r2SCAN gives C2CoCu in No. 38 a magnetic moment per atom of 0.43 Bohr magnetons per atom. PBE predicts that Co12InNi10Si6 in No. 216 has a magnetic moment per atom of 0.58 Bohr magnetons per atom. WC predicts that FeMoPSb in No. 156 has a magnetic moment per atom of 0.27 Bohr magnetons per atom. PBE gives CMn6Mo6 in No. 227 a magnetic moment per atom of 0.17 Bohr magnetons per atom.